rubidium calcium bromide (RbCaBr<sub>3</sub>) (Pnma), electron transport
functional: r²SCAN+SOC
absolute Seebeck coefficient S(T = 600 K) at doping level N = 1e+18 cm⁻³: -489 μV K⁻¹
absolute Seebeck coefficient S(T = 600 K) at doping level N = 1e+19 cm⁻³: -300 μV K⁻¹
absolute Seebeck coefficient S(T = 600 K) at doping level N = 1e+20 cm⁻³: -171 μV K⁻¹
absolute Seebeck coefficient S(T = 600 K) at doping level N = 1e+21 cm⁻³: -107 μV K⁻¹